Computed values

Au2Cu3Na5O10 [P-1] by r2SCAN+rVV10 -> density 5.96 g/cm³, energy above competing phases 16 meV/atom, cohesive energy 3.78 eV/atom
TiSrTeO6 [P312] by PBE -> energy of formation -2.2 eV per atom
Be4MgY2S [R-3m] by r2SCAN -> energy of formation -0.6 eV per atom
AlCuMn2Ba2P4 [P42/nmc] by r2SCAN -> energy of formation -1.0 eV per atom
Mn4C [Pm-3m] by r2SCAN -> bulk modulus 102 GPa
NaTaO3 [R-3] by HSE06 -> calculated least direct gap 6.40 eV [experiment: NaTaO3 (orthorhombic, Pnma): band gap 4.1 eV (direct)]
cristobalite-type BPO4 [I-4], gap: HSE06, wavelength: 589, thickness: 500 by r2SCAN -> calculated Kane energy of the transition across the least direct gap 0.15 eV
zinc blende BeO by DD-r2SCANH -> excess of the least direct gap over the band gap by DD-r2SCANH 0.87 eV
Zn4PdSr5 [P-1] by r2SCAN -> calculated band gap 0.0 eV
NbTeI3 [P2/c] by r2SCAN+D4 -> energy to give off solid I 0.38 eV per atom
Sn2AlCa2Li [Pmc21] by PBE -> volume 25 Å³ per atom
CuAlS2 [Pna21] by r2SCAN -> calculated least direct gap 2.43 eV [experiment: CuAlS2 (chalcopyrite, I-42d): band gap 3.49 eV (direct)]